DFT results

* AgHF2 (space group R-3m), neutral F interstitial, 52-atom cell: PBE0 (remark: doubtful: the k-mesh, or the interpolation on it, may be too coarse) theoretical widest gap near the Fermi level 3.319 eV, theoretical gap between filled and empty levels 1.039 eV
* Zn4S3Se (space group #38), Cl_Se, 1 in 4: PET-OMat-S (machine-learned potential) substitution energy 0.21 eV
* BiRuY (space group #216), V_Bi (q = 0), 24-atom cell: DFT (PBE) density of states within about 0.4 eV of the Fermi level 1.001 states/eV per atom
* face-centered cubic K: PBE+D3(BJ) density of states within about 0.4 eV of the Fermi level 0.752 states/eV per atom